We ran AM05 on yttrium orthoaluminate (R32) (remark: doubtful: it includes the strain energy of another functional's geometry) and found that its E_f is -3.23 eV/atom. Measurements on YAlO3 (perovskite, Pnma) find a formation enthalpy of -1813.4 kJ/mol (298 K).

When Mg3SnZr2O9 (Cmmm) (at 12 GPa) is calculated with vdW-DF-C09, the electron band mass is 0.35 m_0.

We ran PBE on Zr3Nb3C2N4 (P4mm) (+1.5% biaxial strain in the (001) plane) and found that its a is 3.246 Å, its c lattice constant is 13.58 Å, its ρ is 7.338 g cm⁻³, its nearest-neighbor distance averaged over all atoms is 2.232 Å, its shortest Zr–X distance (X in the first shell) is 2.238 Å and its d_max from Zr to its first coordination shell is 2.332 Å.

When YTaO4 (P-4m2) is calculated with WC (remark: doubtful), the electron band mass is 0.64 m_0.